Computed values

Within r2SCAN-D4//ωB97X-D3(BJ), the gas-phase ion-pair formation e⁻ + WCl4(OiPr)2 → WCl3(OiPr)2⁺ + Cl⁻ + e⁻ (remark: not checked against measurements) is found to have a thermochemical threshold Eth(0 K) of 6.21 eV.